DFT results

*HCOOH → *COOH + *H on PF3*-precovered Mo(110), 3.6 PF3* nm⁻², 1.12 nm² cell; rev-vdW-DF2 (remark: this method missed its lab check on clean surfaces' barriers); ETS − EIS, with the adsorbed reactant as initial state: 0.43 eV; reverse activation barrier from the separately adsorbed products: 0.88 eV; transition-state energy relative to that on the clean surface, both referenced to the gas phase: -0.14 eV
wurtzite GaN (space group P63mc), Si on Ga's site next to a vacancy of Ga, charge 0, C1 symmetry, local vibrational mode: the 5th highest of 7, in a phonon gap; DFT-r2SCAN (remark: its lab check passed, but had no case like this; the ground state's spin is unsure); ²⁸Si→³⁰Si isotope shift of the harmonic frequency for the defect's Si atom: -3.4 cm^-1; ν_harm(¹⁵N) − ν_harm(¹⁴N) for substitution of one N at a distance of 1.70 Å from the defect Si: -5.5 cm^-1